Computed values

SrMgPtGa₂ in Imm2, (1 0 0) surface, 4.4-Å-thick slab / r2SCAN / average nearest-neighbour interatomic distance 2.627 Å / height difference between the highest and lowest nuclei in the film 3.889 Å / separation of the closest pair of atoms 2.445 Å
LaYAgCu in F-43m, (1 1 0) surface, 10.2-Å-thick slab / r2SCAN / average nearest-neighbour interatomic distance 2.914 Å / height difference between the highest and lowest nuclei in the film 8.322 Å / separation of the closest pair of atoms 2.879 Å
Fe, (0001) film, ~8 Å thick, outermost Fe replaced by In / PBEsol (remark: doubtful) / average nearest-neighbour interatomic distance 2.376 Å
Pb5S2I6 in C2/m, sheet, 2 layers / r2SCAN+rVV10 / average nearest-neighbour interatomic distance 2.992 Å / thickness t measured between outermost atomic centres 13.44 Å / average interlayer spacing 6.708 Å
Mn2ZrGe2 in I4/mmm, (100) surface, 5.6 Å film / r2SCAN / average nearest-neighbour interatomic distance 2.550 Å / height difference between the highest and lowest nuclei in the film 4.299 Å / separation of the closest pair of atoms 2.395 Å
AuPb₃ in I-42m, (1 0 0) surface, 9.0-Å-thick slab / PBEsol / average nearest-neighbour interatomic distance 2.938 Å / height difference between the highest and lowest nuclei in the film 7.604 Å / separation of the closest pair of atoms 2.861 Å
CoNiCu₆ in R3m, (11-20) surface, 6.2-Å-thick slab / PBEsol / average nearest-neighbour interatomic distance 2.417 Å / height difference between the highest and lowest nuclei in the film 4.906 Å / separation of the closest pair of atoms 2.282 Å
FeCo₄Ni₂ in R3m, (11-20) surface, 6.1-Å-thick slab / PBEsol / average nearest-neighbour interatomic distance 2.359 Å / height difference between the highest and lowest nuclei in the film 5.014 Å / separation of the closest pair of atoms 2.318 Å
CuIn in P6/mmm, (10-10) surface, 15.3-Å-thick slab / r2SCAN / average nearest-neighbour interatomic distance 2.622 Å / height difference between the highest and lowest nuclei in the film 14.05 Å / separation of the closest pair of atoms 2.547 Å
Sc₂Zn₂Sn in P4/mbm, (1 0 0) surface, 6.8-Å-thick slab / r2SCAN / average nearest-neighbour interatomic distance 2.672 Å / height difference between the highest and lowest nuclei in the film 5.428 Å / separation of the closest pair of atoms 2.478 Å
Fe2CoPd3 in P4/mmm, (110) surface, 7.5 Å film / r2SCAN / average nearest-neighbour interatomic distance 2.592 Å / height difference between the highest and lowest nuclei in the film 5.802 Å / separation of the closest pair of atoms 2.560 Å
ordered In₀.₂Ga₀.₈Sb in I-4, (1 0 0) surface, 4.9-Å-thick slab / HSE06 / average nearest-neighbour interatomic distance 2.799 Å / height difference between the highest and lowest nuclei in the film 4.328 Å / separation of the closest pair of atoms 2.681 Å
PdNiSn4 in P21/c, (010) surface, 7.0 Å film / r2SCAN / average nearest-neighbour interatomic distance 2.535 Å / height difference between the highest and lowest nuclei in the film 5.473 Å / separation of the closest pair of atoms 2.436 Å
BiSbSTe₂, sheet / r2SCAN / average nearest-neighbour interatomic distance 2.884 Å / thickness t measured between outermost atomic centres 6.978 Å / length of lattice vector a 4.218 Å / lattice parameter b 7.373 Å / mean separation ⟨d⟩ between sulfur and its 6 closest neighbors 3.000 Å
TiAuAl in F-43m, (1 1 0) surface, 6.4-Å-thick slab / r2SCAN / average nearest-neighbour interatomic distance 2.563 Å / height difference between the highest and lowest nuclei in the film 4.246 Å / separation of the closest pair of atoms 2.532 Å
Mg₂La₃In in P4/mmm, (1 0 1) surface, 14.8-Å-thick slab / r2SCAN / average nearest-neighbour interatomic distance 3.355 Å / height difference between the highest and lowest nuclei in the film 13.86 Å / separation of the closest pair of atoms 3.244 Å
CdZn₂S₃ in P31m, (10-10) surface, 17.5-Å-thick slab / HSE06 / average nearest-neighbour interatomic distance 2.356 Å / height difference between the highest and lowest nuclei in the film 16.04 Å / separation of the closest pair of atoms 2.261 Å
Cu₂ZnCl₄ in I-42m, (1 0 1) surface, 9.5-Å-thick slab / HSE06 / average nearest-neighbour interatomic distance 2.273 Å / height difference between the highest and lowest nuclei in the film 8.555 Å / separation of the closest pair of atoms 2.229 Å
SrPd₄Si₄, (100) film, ca. 8 Å thick, in the ordered crystal's own setting, outermost Pd sites occupied by Pt / PBEsol / average nearest-neighbour interatomic distance 2.481 Å / thickness t measured between outermost atomic centres 7.136 Å / dNN between a substituted site and the rest of the film 2.370 Å
Au₄Zn in R-3m, (10-11) surface, 10.0-Å-thick slab / r2SCAN / average nearest-neighbour interatomic distance 2.683 Å / height difference between the highest and lowest nuclei in the film 8.998 Å / separation of the closest pair of atoms 2.561 Å
FeIrGa in P-62m, (10-10) surface, 16.4-Å-thick slab / PBEsol / average nearest-neighbour interatomic distance 2.536 Å / height difference between the highest and lowest nuclei in the film 14.98 Å / separation of the closest pair of atoms 2.431 Å
InSbTe2 in R3m, (11-20) surface, 8.6 Å film / PBEsol / average nearest-neighbour interatomic distance 2.918 Å / height difference between the highest and lowest nuclei in the film 6.593 Å / separation of the closest pair of atoms 2.812 Å
Ta₂Fe₃Co, (10-10) film, ca. 12 Å thick, in the ordered crystal's own setting, outermost Fe sites occupied by Mn / PBEsol / average nearest-neighbour interatomic distance 2.435 Å / thickness t measured between outermost atomic centres 11.14 Å / dNN between a substituted site and the rest of the film 2.409 Å
ScHf₄Rh₅ in P4/mmm, (1 1 0) surface, 9.2-Å-thick slab / r2SCAN / average nearest-neighbour interatomic distance 2.696 Å / height difference between the highest and lowest nuclei in the film 7.130 Å / separation of the closest pair of atoms 2.572 Å
TaMo₂S₆ in Cm, sheet, 1 ML / r2SCAN+D3(BJ) / average nearest-neighbour interatomic distance 2.412 Å / thickness t measured between outermost atomic centres 3.111 Å / length of lattice vector a 3.242 Å / lattice parameter b 16.84 Å
VRu₃Si₂ in P4/mmm, (1 1 0) surface, 6.2-Å-thick slab / PBEsol / average nearest-neighbour interatomic distance 2.484 Å / height difference between the highest and lowest nuclei in the film 4.263 Å / separation of the closest pair of atoms 2.439 Å
FeIrB in Fdd2, (1 0 0) surface, 8.4-Å-thick slab / r2SCAN / average nearest-neighbour interatomic distance 2.103 Å / height difference between the highest and lowest nuclei in the film 7.268 Å / separation of the closest pair of atoms 2.002 Å
GdPtSi in I4₁md, (1 1 0) surface, 4.3-Å-thick slab / PBEsol / average nearest-neighbour interatomic distance 2.493 Å / height difference between the highest and lowest nuclei in the film 4.015 Å / separation of the closest pair of atoms 2.309 Å
RuAl₂ in Fddd, (0 0 1) surface, 8.8-Å-thick slab / r2SCAN / average nearest-neighbour interatomic distance 2.557 Å / height difference between the highest and lowest nuclei in the film 6.720 Å / separation of the closest pair of atoms 2.505 Å
CdSn₄Se₅, (001) film, parent-cubic {100} orientation, thickness of about 15 Å, with replacement of the outermost selenium by tellurium / PBEsol / average nearest-neighbour interatomic distance 2.875 Å / thickness t measured between outermost atomic centres 12.30 Å / dNN between a substituted site and the rest of the film 2.988 Å
Sc₂CoAl₄Ge₂ in I4/mmm, (1 0 0) surface, 4.0-Å-thick slab / r2SCAN / average nearest-neighbour interatomic distance 2.545 Å / height difference between the highest and lowest nuclei in the film 2.365 Å / separation of the closest pair of atoms 2.413 Å
LaRhGe in C2/m, (0 0 1) surface, 15.6-Å-thick slab / r2SCAN / average nearest-neighbour interatomic distance 2.548 Å / height difference between the highest and lowest nuclei in the film 13.56 Å / separation of the closest pair of atoms 2.452 Å